Simulation summary

[r2SCAN on r2SCAN+rVV10 geometries] α-cristobalite SiO2(101) with 4.9 single silanols per nm², surface O atom (bonded to Si, and to Sn of the adsorbate; 0.4 Å below the adsorbate-free surface's top heavy atom) beside the adsorbed product of the step O-Sn(NMe2)3* + NH3 → O-Sn(NH2)(NMe2)2* + HNMe2 (earlier: Sn(NMe2)4 binds at O-H and loses NMe2 as HNMe2), coverage 0.61 per nm² (remark: the product may have lower forms): initial-state Bader charge of O (no core hole) = -1.49 e, QTAIM charge of O in the presence of the core hole, including the hole's charge = -0.85 e
[rev-vdW-DF2] C2H2 adsorbed on Hf/N-terminated HfN(100) (remark: this method missed its lab check; the program warned about an electronic state): adsorption energy E_ads (negative = bound) = -1.79 eV, energy of formation from CH4(g) and H2(g) = 2.72 eV
[r2SCAN+rVV10] SiPh(OMe)3 adsorbed on β-Si3N4(0001) with 6.0 NH2 and 6.0 NH per nm², molecularly adsorbed at 0.67 per nm²: energy cost of deforming the surface to its adsorbed geometry = 0.02 eV, distortion energy of the adsorbate, E_dist,ads = 0.02 eV, adsorbate-surface interaction energy relative to the deformed fragments = -0.82 eV, dispersion component of the adsorption energy from the nonlocal correlation functional = -0.48 eV
[ωB97X-D3(BJ)] gaseous MoCl(CO)3⁻, singlet, anion of: tricarbonylchloromolybdenum: energy of zero-point vibrations = 0.719 eV, lowest vibrational frequency in the harmonic approximation = 66 cm-1, largest harmonic wavenumber = 2023 cm-1
[DFT (r2SCAN)] interfacial Nb in the Cu(111)/Si3N4(0001) coincidence interface (beta polymorph of Si3N4), substituting at the most open Cu lattice site, areal density one solute per 0.50 nm², 9:1 cell matching, rotation angle 0°, Si3N4 in-plane strains of -0.3% and -0.3% (remark: not checked against measurements; an idealized interface, with no sites tried inside the Si3N4; the solute relaxes over 1 Å off that site): E_seg relative to a substitutional site in bulk Cu (negative if bound) = -0.24 eV
[LAK ΔSCF on r2SCAN geometries] TiN(001)/m-HfO2(010)/TiN(001) stack with 7.5 extra O atoms per nm², O atom (bonded to 2 Ti at 1.76 to 2.13 Å and 1 Hf at 2.09 Å; 3.1 Å from the defect's centre; 2.0 Å into the monoclinic HfO2(010) from the electrode's outer plane) at Si on Hf's site (3.4 Å into the monoclinic HfO2(010) from the electrode's outer plane) in a stack (remark: atoms' shifts narrowly missed their lab check; one small model of the interface): O 1s binding energy shift with respect to the same atom without the defect = 0.08 eV
[rev-vdW-DF2//r2SCAN+rVV10] bare W(110) facet, reaction MoCl5 → MoCl4* + Cl* (dissociative adsorption), 1.13 nm² surface cell (remark: not checked against measurements; its electronic state is in doubt): adsorption energy before reaction (negative if bound) = -6.19 eV
[HSE06 on r2SCAN geometries] a-InZnO (In:Zn = 1:1), O atom (bonded to 1 In and 3 Zn; 3.39 Å from the defect) at an O vacancy (charge 0; the missing O was bonded to 3 In; nearest metals In at 1.8 Å, In at 1.9 Å, In at 2.7 Å, Zn at 3.0 Å and Zn at 3.3 Å) (remark: such values missed their lab check; a learned potential made the glass): C_Q (e²qQ/h) of ¹⁷O = -2.26 MHz
[r2SCAN ΔSCF on r2SCAN+rVV10 geometries] clean AlN(10-10) surface, surface Al atom (bonded to 3 N, and to C of the adsorbate; 0.2 Å above the adsorbate-free surface's top heavy atom) beside reacted SiHMe3 (split into C2H7Si (on Al and N) and CH3 (on Al)), adsorbate coverage of 1.08 per nm² (remark: its lab check passed, but had no case like this; other products may be lower): Al 2p3/2 binding energy shift relative to the substrate peak = 0.38 eV, initial-state term of ΔEB(Al 2p3/2) relative to the substrate line = 0.20 eV, final-state (screening) contribution to the Al 2p3/2 binding energy shift from the substrate line = 0.18 eV
[DFT (r2SCAN)] a regular O atom near the interface of amorphous Al2O3 on amorphous In3GaZn2O8, 0.4 Å into the amorphous Al2O3 from interface 1, total charge +1, reaction: O-H → H on another O, sought towards the channel's middle (remark: one path at one site in one model; only H's modes are counted, with one too many at the saddle; not checked against measurements): zero-point vibrational energy (ZPVE) correction to the forward barrier height, with H = -0.112 eV, zero-point energy of the transition state minus that of the reactant state, with deuterium = -0.080 eV, ZPE correction to the reverse activation energy (H) = -0.131 eV, zero-point correction to the reverse barrier with deuterium = -0.092 eV, zero-point energy correction to the reaction energy, with hydrogen = 0.018 eV, zero-point vibrational energy (ZPVE) correction to the energy of reaction, deuterium case = 0.013 eV
[scalar-relativistic r2SCAN] an isolated pair of neutral Cl and Fe atoms, lowest electronic state found, relative to the separate atoms (remark: not checked against measurements): interaction potential at an internuclear distance of 1.8 Å = -2.957 eV
[a collision-limit estimate on PBE0-D3(BJ)] the gas-phase reaction AgCl(C2Me2) → AgCl + butyne, C2Me2: 2-butyne, butyne: 2-butyne (remark: not checked against measurements): log10 of the upper-bound first-order rate constant (s⁻¹) in the high-pressure limit at 200 °C = 4.1, log10 of the upper-bound first-order rate constant (s⁻¹) in the high-pressure limit at 300 °C = 6.3, log10 of the upper-bound first-order rate constant (s⁻¹) in the high-pressure limit at 400 °C = 7.9
[r2SCAN-D4//ωB97X-D3(BJ)] e + SnH2(CF3) → H + SnH(CF3)+ + 2e (dissociative ionization, gas phase) (remark: not checked against measurements): minimum energy thermochemically required for the reaction at 0 K = 10.79 eV
[ωB97M-V//r2SCAN+rVV10] acetic acid adsorbed on fluorinated wurtzite ZnO(10-10), with 11.9 F per nm², molecularly adsorbed at 0.75 per nm² (remark: not checked against measurements; the surface is metastable, as it has a lower form): adsorption energy (negative if bound) = -1.28 eV
[DFT (PBEsol)] titanium in P6_3/mmc, Si randomly substituted for Ti, defect-to-lattice-site ratio 6.2:100: typical nearest-neighbor distance d(Si–Si) = 3.84 Å, typical separation of Si from its nearest Ti neighbour = 2.71 Å, typical nearest-neighbor distance d(Ti–Ti) = 2.77 Å
[ωB97X-D3(BJ)] transition state for gas-phase ligand exchange between AlCl3 and Si2H6 to give AlHCl2 and SiH3SiH2Cl, on the S = 0 spin surface: modulus of the imaginary frequency ω‡ = 261 cm-1, length of the additional Al-Si bond between the two reactants = 2.89 Å, Al-Si MBO (additional reactant–reactant bond) = 0.18, net Hirshfeld charge on the first reactant moiety = -0.05 e
[r2SCAN+rVV10] otherwise H-terminated Si(110), gain peak (mostly the symmetric Si-H stretch of SiH2 bonded to Cl and Si) in the infrared difference spectrum (after less before, reacting groups only, field normal to the surface, 20 cm-1 line width) of the step SiH2Cl2(g) → SiH2Cl* + Cl* (at two bonded surface atoms (bare Si and bare Si)), cell area 1.3 nm² (remark: not checked against measurements; this method's intensities are noisy on Si and Ge, and weak ones by twofold or more; the product may have lower forms): ΔIIR gained per cell (equal-height single line) = 2.0 km/mol
[a mean-field microkinetic model on r2SCAN+rVV10//rev-vdW-DF2 (worse than guessing on published processes)] thermal ALD of Ru on Ru(0001) from Ru(cod)(CO)3, then N2H4, doses: 10 Pa for 2 s then 100 Pa for 10 s, with 5 s purges, cod: 1,5-cyclooctadiene (remark: this model missed its lab check; the model has no sink for the precursor's carbon, so any that stays limits growth; no sign that the precursor is stable; near this end, the cycles swing, perhaps falsely, and their mean is taken): maximum ALD window temperature in a 50–400 °C scan = 400 °C
[rev-vdW-DF2//r2SCAN+rVV10] HI on a clean germanium (100) surface, p(2×2) reconstruction with asymmetric (buckled) dimers, coverage 0.78 per nm², reacted: split into I (on Ge) and H (on Ge), 1 I-H bond opened (remark: the same calculation in r2SCAN+rVV10 missed its lab check): E_ads for reactive adsorption from the gas phase (negative if exothermic) = -1.91 eV
[DFT (r2SCAN)] Bi solute atom at the [001] symmetric tilt Σ5 (210) grain boundary in face-centred cubic Cu, Cu substitutional site, 2.6 Å off the boundary plane, 1 solute/0.86 nm² (remark: this method missed its lab check): E_seg relative to a substitutional site in bulk Cu (negative if bound) = -0.29 eV
[DFT (r2SCAN)] Pt3Nb5O in P6_3/mcm, r2SCAN-relaxed structure: Sharvin conductance per unit area through the (0001) plane = 0.524 ×10¹⁵ S/m², Sharvin conductance per unit area through the (10-10) plane = 0.303 ×10¹⁵ S/m², Sharvin conductance per unit area through the (11-20) plane = 0.306 ×10¹⁵ S/m², Sharvin conductance per unit area through the (10-11) plane = 0.477 ×10¹⁵ S/m²
[DFT (r2SCAN)] amorphous InGaZnO4, In atom (bonded to 6 O; 3.56 Å from the defect) at interstitial H (charge -1; as a hydroxyl; nearest metals Ga at 2.4 Å, Zn at 2.7 Å, In at 2.7 Å, Ga at 2.9 Å and Ga at 3.0 Å) (remark: such values missed their lab check, which had only other elements; a learned potential made the glass; metals trap two of the electrons, and in HSE06 such forms are almost never as stable as charge +1; includes a lasting rearrangement of the glass): QCC C_Q for In-115 = 264 MHz, EFG asymmetry parameter η = 0.73
[ωB97M-V//ωB97X-D3(BJ)] gas-phase dissociation GeCl3(NEt2)⁺ → GeCl2(NEt2)⁺ + Cl (remark: not checked against measurements; the ion is at best metastable): dissociation energy D_0 = 2.75 eV
[RPBE on r2SCAN geometries] Ga on Ti's site in amorphous Ti42C17N41, mean over sites (remark: not checked against measurements; a learned potential made the glass; some hops end in hardly any well; sites were chosen for an easy hop of the host's atom): migration barrier into a neighboring Ti vacancy = 0.53 eV